DFT (PBEsol) predicts that AsHf4Mg4Sb3 (space group Amm2) has a volume per atom of 21.8 A^3/atom. r2SCAN meta-GGA predicts that Ir3Pt (space group R-3m) has a volume per atom of 14.5 A^3/atom.